With r2SCAN, we obtain for CaPd2Bi (Fm-3m) a N(E_F) with SOC of 0.45 per eV per atom.
Calculations on Y3Mg3PtCuGa (P-6) with r2SCAN yield a N(E_F) with SOC of 0.71 per eV per atom.
With r2SCAN, we obtain for Fe2Ni3Pt3 (Pmmm) a N(E_F) with SOC of 0.55 per eV per atom and a cohesion energy calculated with SO coupling of 5.05 eV per atom.
With r2SCAN, we obtain for Ag3BaSn2 (C2/m) a N(E_F) with SOC of 0.50 per eV per atom.